{"formula": "tetragonal BaRhIrSn2", "sg": "P4/nmm", "xc": "HISS", "remark": "doubtful: the k-mesh, or the interpolation on it, may be too coarse", "electronic density of states near the Fermi level (within about 0.2 eV) [states/eV per atom]": 0.429}
{"formula": "tetragonal V4GaPb", "sg": "P4/mmm", "xc": "r2SCAN meta-GGA", "electronic density of states near the Fermi level (within about 0.2 eV) [states/eV per atom]": 0.591}